Calculated properties

Formula	Space group	Case	Functional	Remark	Result
In3GaTeS3	Pm	biaxial ε∥ = +1.5%, (001) plane	DFT-r2SCAN	-	ΔE vs. the undeformed cell 1.598 meV per atom; mean biaxial stress (tension positive) 0.643 GPa
chalcopyrite copper gallium telluride	-	-3% strain applied along the [110] axis	DFT-PBEsol	-	ΔE vs. the undeformed cell 5.825 meV per atom; σ_uniaxial (tensile > 0) -2.347 GPa
intermetallic YZrIr2Al	I-4m2	+2.4% strain applied along the [001] axis	HSEsol+SOC	doubtful	ΔE vs. the undeformed cell 5.356 meV per atom
CsCuS (cesium copper sulfide)	Cmcm	uniaxial [010] strain of +2.4%, laterally clamped	DFT-PBEsol	-	ΔE vs. the undeformed cell 1.859 meV per atom; σ_uniaxial (tensile > 0) 0.732 GPa